Calculated properties

A neutral Sn vacancy in Hf2CSn MAX phase (P63/mmc) (32-atom cell, from the pure elements) was studied in MACE-MPA-0 (machine-learned potential), where its ΔE<sub>f</sub> equals 2.14 eV.
Within PBEsol, a trigonal ZrNb<sub>3</sub>C<sub>2</sub>N<sub>2</sub>(11-20) slab (P3m1, no. 156) (4.6 Å film) is found to have an E<sub>vac</sub> − E<sub>F</sub> of 3.77 eV.